Pb3S2Se in C2/c, monoclinic by GAM (remark: doubtful) => electron effective mass 0.19 electron masses
α-V2Zn2O7, at a pressure of 1.5 GPa by DFT (r2SCAN) (remark: doubtful) => electron effective mass 2.41 electron masses
Bi2Si3O9 in P63/m, hexagonal, at a pressure of 8 GPa by G0W0+BSE => refractive index at 589 nm with excitons 1.927
NiPd in Cmcm, orthorhombic, FM state by DFT (r2SCAN) => magnetic moment 0.54 μB per atom
Hf3Pt2NiAl3 in P-62m by DFT (r2SCAN) => density of states within about 0.2 eV of the Fermi level 0.253 states/eV per atom
TiMg6S8 in Fm-3m, cubic by DD-RSH-CAM => theoretical band gap 2.97 eV
Au2MgSiS2Se2 in C2, monoclinic by HSE12s (remark: doubtful: it relaxed to a cell whose proportions differ from the given one's by over 8%) => volume 24.5 Å³ per atom
BiTi2ScO6 in I4mm, tetragonal by PET-OMat-S (machine-learned potential) => bulk modulus 96 GPa
NiTlS in C2/m by PET-OMat-S (machine-learned potential) => bulk modulus 19 GPa
SnK2I6 in P4/mnc, tetragonal by DFT (r2SCAN) => hole mass (harmonic mean over directions) 1.003 m_e, energy relative to the Fm-3m structure -22.80 meV/atom
LaBr3 in R-3, rhombohedral by MACE-MPA-0+D3(BJ) (machine-learned potential) => bulk modulus 8 GPa
HfBaN2O8 in P-3m1, trigonal by AM05 => electron effective mass 0.68 electron masses
Al5Ni4Ta in P4/mmm, tetragonal by DFT (r2SCAN) => density of states within about 0.2 eV of the Fermi level 0.378 states/eV per atom
PbFeBa2O6 in Fm-3m, cubic by DFT (PBEsol) (remark: not the ground state) => lowest optical phonon at the zone centre (negative if imaginary) 43.94 cm⁻¹
SnMgLi2S4 in I-4, tetragonal by TASK (remark: doubtful) => electron effective mass 1.08 electron masses
InPd2Y2 in P4/mbm, tetragonal by CHGNet 0.3.0 (machine-learned potential) => shear modulus (Hill average) 10.90 GPa, Young's modulus (Hill average) 31.10 GPa, elastic constant C11 81.27 GPa, elastic constant C12 63.35 GPa, elastic constant C13 65.91 GPa, elastic constant C33 82.20 GPa